Simulation summary

Sc₂GeSiO₇ (Cm, #8) by r²SCAN → avg. NN distance at the Sc site (6 neighbors) 2.128 Å
ScNbO₄ (P2₁/c, #14) by PBEsol → avg. NN distance at the Sc site (6 neighbors) 2.155 Å
YScSi2O7 (C2) by r²SCAN → avg. NN distance at the Sc site (6 neighbors) 2.126 Å